Calculated properties

DFT-r2SCAN run on CdGaAlSTeSe2 (space group No. 1) finished: average ε∞ = 6.149, n∞ (orientational average) = 2.480